DFT results

At the r²SCAN+U level, monoclinic Sr2AlGeRu2O10 (Pc) shows a net magnetic moment μ of 0.06 Bohr magnetons per atom.
Experiment gives Fe2TiAl (phase not stated) a saturation moment per atom of 0.0275 μB (4.2 K). At the PBEsol level, Heusler Fe2TiAl shows a net magnetic moment μ of 0.23 Bohr magnetons per atom.
At the r²SCAN level, orthorhombic BaYCuO3 (Pbcm) shows a net magnetic moment μ of 0.00 Bohr magnetons per atom.
At the r²SCAN level, tetragonal Cu2FeGaS4 (I-42m) shows a net magnetic moment μ of 0.00 Bohr magnetons per atom.
According to r²SCAN+rVV10, tetragonal MgGa2SiAs4 (I-4) has a net magnetic moment μ of 0.00 Bohr magnetons per atom.
At the r²SCAN+rVV10 level, monoclinic Cs6GaBi3 (P21/m) shows a net magnetic moment μ of 0.00 Bohr magnetons per atom.
At the r²SCAN+rVV10 level, Hg3BeS4 (I-42m) shows a net magnetic moment μ of 0.00 Bohr magnetons per atom.
At the r²SCAN+U level, monoclinic Y2NiSiO6 (C2/c) shows a net magnetic moment μ of 0.00 Bohr magnetons per atom.
According to r²SCAN, monoclinic YIn3O3 (P21/m) has a net magnetic moment μ of 0.00 Bohr magnetons per atom.
According to r²SCAN, orthorhombic W2MoN5 (Cmcm) has a net magnetic moment μ of 0.00 Bohr magnetons per atom.
According to r²SCAN, Sr2ZnO2(SeO4) (Pnma) has a net magnetic moment μ of 0.00 Bohr magnetons per atom.
According to r²SCAN+U, Y3MnO6 (P21/c) has a net magnetic moment μ of 0.00 Bohr magnetons per atom.
According to r²SCAN, Pu5AgHg2 (Pn-3m) (remark: the magnetic order is undecided) has a net magnetic moment μ of 0.00 Bohr magnetons per atom.
At the r²SCAN level, tetragonal V4BeB4 (I4/mmm) shows a net magnetic moment μ of 0.00 Bohr magnetons per atom.
At the r²SCAN+rVV10 level, orthorhombic SmPtGeBr7 (Cmcm) (remark: 4f moments left out) shows a net magnetic moment μ of 0.00 Bohr magnetons per atom.
At the r²SCAN level, Bi8Ni12O37 (P23) shows a net magnetic moment μ of 0.03 Bohr magnetons per atom.
At the r²SCAN+rVV10 level, monoclinic CuPtS2 (C2/m) shows a net magnetic moment μ of 0.00 Bohr magnetons per atom.
At the r²SCAN+U+rVV10 level, triclinic BiTiO3 (P1) shows a net magnetic moment μ of 0.00 Bohr magnetons per atom.
At the r²SCANh level, orthorhombic K2Mg3Pb2 (Ibam) shows a net magnetic moment μ of 0.00 Bohr magnetons per atom.
According to r²SCAN, tetragonal Ti2MnIn (P4/mmm) has a net magnetic moment μ of 0.00 Bohr magnetons per atom.
At the r²SCAN level, orthorhombic ZrAg3Si (Cmcm) shows a net magnetic moment μ of 0.00 Bohr magnetons per atom.
At the r²SCAN+rVV10 level, triclinic In4As2Se3 (P1) shows a net magnetic moment μ of 0.00 Bohr magnetons per atom.
According to r²SCAN, monoclinic SrMo2O5 (P2/m) has a net magnetic moment μ of 0.00 Bohr magnetons per atom.
At the r²SCAN+rVV10 level, tetragonal ZrNbFe2Co2Ga2 (P-4m2) shows a net magnetic moment μ of 0.00 Bohr magnetons per atom.
At the r²SCAN+U level, triclinic Mn4AlW2SiO12 (P-1) shows a net magnetic moment μ of 0.00 Bohr magnetons per atom.
At the r²SCAN+rVV10 level, Ba3(PO4)2 (R-3m) shows a net magnetic moment μ of 0.00 Bohr magnetons per atom.
According to r²SCAN, tetragonal In2WN4 (I-42d) has a net magnetic moment μ of 0.00 Bohr magnetons per atom.
According to r²SCAN, AlRuO4 (Cmmm) has a net magnetic moment μ of 0.00 Bohr magnetons per atom.
At the r²SCAN level, rhombohedral Th2V3Tc (R-3m) shows a net magnetic moment μ of 0.09 Bohr magnetons per atom.
At the r²SCAN+rVV10 level, monoclinic Sb2B4O8(C2O4) (C2/c) shows a net magnetic moment μ of 0.00 Bohr magnetons per atom.
According to r²SCAN, monoclinic Ti3NbO8 (P2/m) (remark: the magnetic order is undecided) has a net magnetic moment μ of 0.04 Bohr magnetons per atom.
According to r²SCAN+U, MgFe2Al2GeV2O12 (R3) has a net magnetic moment μ of 0.30 Bohr magnetons per atom.